r²SCAN+rVV10 gives Si(100)-(2×1) with one NH₂ and one H on each dimer (NH₂ all on the same side of the row) and adsorbed SiH₃(NiPr₂) (molecular adsorbate, areal density 0.85 nm⁻²) a Bader charge on the adsorbate (net, positive for electron loss) of -0.01 e and an adsorption-induced vacuum level shift of -0.18 eV. RPBE//r²SCAN+rVV10 predicts that amorphous HfO2 with 6.7 OH per nm², after replacing 5.0 OH per nm² by F (1.20 nm² cell) (remark: a rebuilt layer, which a real surface needn't reach; one patch of a glass that a learned potential made) has a ΔE_vac vs. the unmodified surface (referenced to the potential deep in the slab) of 1.34 eV. r²SCAN on HSE06 geometries gives a nearest-neighbor N_O–N_O pair in c-indium oxide (charge +3, spin 1/2, about C1 symmetry, nucleus: In with 4 O at 2.06 to 2.12 Å and 2 N at 2.34 to 2.40 Å, 2.4 Å from the atom with the most spin) (remark: the isotropic part lacks core polarization) an isotropic part of the ¹¹⁵In hyperfine interaction of -27.3 MHz and a b(¹¹⁵In) (A∥ = a + 2b) of 5.64 MHz. r²SCAN-D4//ωB97X-D3(BJ) predicts that gaseous WO2(NMe2) (name: (dimethylamido)dioxotungsten) (remark: not checked against measurements) has a VIE of 8.67 eV, an ionization energy (adiabatic) of 8.02 eV, an EA_v of 1.39 eV, an AEA of 1.55 eV and an anion VDE of 1.62 eV. optB88-vdW//r²SCAN+rVV10 gives Si2Cl6 adsorbed on a full inhibitor layer of butanethiol (bound by BuSH → C4H9S* + ½ H2; 6.1 per nm²) on bare Cu(111) (1.48 nm² cell) (remark: not checked against measurements) a molecular adsorption energy (negative if bound) of -0.56 eV. HSE06 gives H_O in a-HfO₂ between ruthenium electrodes with (0001) surfaces (interface #1, 1.0 Å from the electrode's outermost atomic layer, first shell of 3 Hf and 1 Ru, 10.5×10¹³/cm²) (remark: one site in one model; the defect moves or rebonds away from this site; run without spin) an electrons donated by the defect to the electrode (Bader) of 0.67 and a Bader effective charge of the H atom (negative = electrons gained) of -0.35 e. r²SCAN+rVV10 gives a Ti atom (bonded to 4 Cl, and to Si of the surface) of intact adsorbed TiCl4 on pristine (010) facet of Pnma NiSi (smallest lattice constant b) (adsorbate coverage of 0.89 per nm²) (remark: the thin slab distorts; the surface is metastable, as it has a lower form; may be in another magnetic state; at best metastable, as a reacted form is lower) a shortest Ti–Cl bond length of 2.20 angstrom, a Ti-Cl bond length (max) of 2.54 angstrom, a d(Ti–Si_surf) of 2.58 angstrom and a z − z(top heavy atom of the adsorbate-free surface) of 2.1 angstrom. ωB97X-D3(BJ) predicts that an intermediate complex in the ligand exchange RhCl(PF₃)₂ + Al(CH₃)₃ → Rh(CH₃)(PF₃)₂ + Al(CH₃)₂Cl in the gas phase (in the singlet state, with the new bonds and those yet to be cleaved) has an entropy relative to the separated reactants at 298 K and 1 bar of -189.6 J/(mol K), a Rh–Al distance for the extra bond between the two reactants of 2.63 angstrom, a Rh-Al Mayer bond order (extra bond between the reactants) of 0.26 and a Hirshfeld fragment charge (first reactant) of 0.07 e. PBEsol predicts that P42/nmc HfO₂ containing 6.25 cation% Mo and compensating cation vacancies on 3.12% of the cation sites (stress-free, Hf₂₉Mo₂O₆₄ SQS supercell, one configuration) (remark: not checked against measurements; the tetragonal cell is distorted, and is tetragonal only on average) has a minimum pseudocubic lattice parameter of 5.044 angstrom, a second-longest pseudocubic lattice parameter of 5.068 angstrom and a longest pseudocubic axis of 5.192 angstrom. PBEsol ΔSCF on r²SCAN+rVV10 geometries predicts that a C atom (in C6H18HfN3; bonded to 3 H and N; C-N 1.45 Å) of the adsorbed product of the step Hf(NMe2)4 → Hf(NMe2)3* + NMe2* on bare Ir(111) surface (adsorbate coverage of 0.98 per nm²) (remark: not checked against measurements; the product may have lower forms; the hole is probably overscreened in this small cell) has a C 1s core-level shift relative to C bonded to 3 H and N in gas-phase Hf(NMe2)4 (adsorbate-free surface's work function added) of 0.25 eV. PBE0-D3(BJ)//ωB97X-D3(BJ) gives the homogeneous gas reaction in which Ru(CO)₃ oxidatively adds HCl to afford RuHCl(CO)₃ (remark: the same calculation in ωB97M-V missed its lab check on transition metals' reaction enthalpies) a H(products) − H(reactants) at 298 K of -199.7 kJ mol⁻¹. LC-ωPBE-D3(BJ)/SMD//B3LYP-D4 gives the aqueous cleavage of the Si-O bond of Si(CH3)(OH)2-OSi(OH)3 (a cluster model of a low-k organosilicate) by F⁻ (3 further explicit waters, etchant at 1 mol/L, associative path) (remark: this method missed its lab check; the change with temperature is unreliable) a log10(k_Eyring/s⁻¹) per bond at 80 °C with 1 mol/L etchant of 0.5. r2SCAN predicts that a Ga atom (bonded to 4 O at 1.79 to 1.98 Å) in amorphous InGaZnO₄ quenched at 3 K/ps (quenched, defect-free, sample ID 4) (remark: such values missed their lab check; a learned potential made the glass) has a ⁷¹Ga C_Q of 34.8 MHz and an electric-field-gradient (EFG) asymmetry η of 0.66. optB88-vdW//rev-vdW-DF2 predicts that atomic H adsorbed on Ru(0001) precovered with 5.9 NH per nm² (1.02 nm² cell) (remark: the same calculation in rev-vdW-DF2 missed its lab check on clean surfaces) has a formation energy relative to H₂(g) of -0.49 eV and an adsorption energy relative to that on the clean surface (positive = destabilized) of 0.07 eV. harmonic transition-state theory on r²SCAN+rVV10//rev-vdW-DF2 gives HCHO* → HCO* + H* on Co/Si-terminated CoSi(100) (remark: the same calculation in rev-vdW-DF2 missed its lab check on barriers; the slab's lower magnetic state isn't used) a lg(k_fwd/s⁻¹) at 200 °C of 9.8, a lg(k_fwd/s⁻¹) at 300 °C of 10.4, a lg(k_fwd/s⁻¹) at 400 °C of 10.8, a log10 kb (s⁻¹ per site, unit coverages) at 300 °C of 11.0 and a log10 of the reactive sticking coefficient at 300 °C of 0.0. ωB97X-D3(BJ) predicts that the transition state of the gas-phase protolysis MoO2Cl2 + HN(CH3)2 → MoO2(N(CH3)2)Cl + HCl (singlet pathway) has a r_Mo–Cl (breaking bond) of 3.13 angstrom, a Mo-Cl Mayer bond order (breaking bond) of 0.26, a r_H–N (breaking bond) of 1.42 angstrom, a H-N Mayer bond order (breaking bond) of 0.23, a Mo-N distance (forming bond) of 2.00 angstrom and a forming-bond Mo-N Mayer BO of 0.79.